Calculated properties

Neutral Rh on the Bi site (5-fold site) in RhPt2Bi4 [C2/m] (28-atom supercell) was studied in DFT-HSE06, where its density of states within about 0.4 eV of the Fermi level equals 0.446 states/eV per atom.
A Pt dopant on an Ir site in VIrAl2 [Fm-3m] (substitution level 1/8) was studied in DFT-PBEsol, where its density of states within about 0.4 eV of the Fermi level equals 0.558 states/eV per atom, its spin polarisation near the Fermi level equals 63.41 %, its net spin moment of the cell equals 21.36 μB and its largest spin moment on one atom equals 2.053 μB.